Simulation summary

r2SCAN+rVV10 run on bare Cu(111), (2,4-dimethylpentadienyl)(ethylcyclopentadienyl)ruthenium adsorbed on a full inhibitor layer of acetylacetone (enol) (bound by Hacac → C5H7O2* + ½ H2; 2.7 per nm²), 1.48 nm² cell finished: shortest distance from the molecule's H to an inhibitor's H = 2.22 Å, height of the precursor's Ru above the undisturbed layer's top heavy atom = 3.0 Å, net Bader charge of the adsorbed molecule = 0.01 e